Task: estimate the LDA result for monoclinic ordered Sn₀.₅Ge₀.₅Te (space group #8) (-0.5% biaxial strain in the (100) plane) (remark: doubtful).
Answer: minimum first-shell coordination distance d_min of Te 2.826 Å and maximum first-shell bond length around tellurium 3.228 Å

Task: estimate the revPBE result for rhombohedral CuBiF₄ (space group #166).
Answer: calculated direct band gap 0.964 eV